Crystal	Space group	Case	Theory	Result
Ni3MgF8	R-3m, No. 166	-	OFR2	largest local magnetic moment (spin contribution) 1.696 μB
SnTi3O8	P2, No. 3	O-site Cl (Cl_O) (site 2 of 4), 1 out of 32	HSE06	substitution energy E_sub 4.08 eV
Ir3Ru2NiBa3As6	F222, No. 22	-	PET-OMat-S (machine-learned potential)	G_VRH 36.52 GPa; Young's modulus E in the Hill approximation 94.48 GPa; maximum phonon frequency at Γ (simulation cell) 256.8 cm⁻¹; energy of mixing ΔE_mix (reference states: BaRuIrAs2 and BaNiIrAs2, both in space group I-4m2) -3.493 meV per atom; Voigt-Reuss-Hill Poisson ratio ν_VRH 0.294; polycrystalline longitudinal elastic wave velocity v_l 3.800 km/s
CaPb3Zr4O12	P1	neutral Zr vacancy (site 2 of 4), 40-atom cell	PBE0-1/3	calculated widest gap in the density of states around E_F 3.637 eV; calculated E_LUMO − E_HOMO 3.637 eV